formula; system; theory; remark; result
molecular H₂ at an interstitial site in a-InGaZnO₄ with a reduced density of 5.53 g/cm³; mean over sites beside voids; r²SCAN + transition-state theory; "a learned potential made the glass; not checked against measurements"; "decimal logarithm of the per-second rate of the lowest-barrier step from H₂ to a metal-bonded H plus a hydroxyl group at 100 °C, charge 0 3.2; decimal logarithm of the per-second rate of the lowest-barrier step from H₂ to a metal-bonded H plus a hydroxyl group at 250 °C, charge 0 5.5; decimal logarithm of the per-second rate of the lowest-barrier step from H₂ to a metal-bonded H plus a hydroxyl group at 400 °C, charge 0 6.8"
V_O in amorphous In-Ga-Zn-O (In:Ga:Zn = 2:1:3 at. ratio); mean over sites; HSE06 + transition-state theory with r²SCAN prefactors; "a learned potential made the glass; not checked against measurements"; "common logarithm of the vacancy jump frequency in s⁻¹ over the lowest barrier, charge state +2, at 100 °C 5.6; common logarithm of the vacancy jump frequency in s⁻¹ over the lowest barrier, charge state +2, at 250 °C 7.7; common logarithm of the vacancy jump frequency in s⁻¹ over the lowest barrier, charge state +2, at 400 °C 8.8"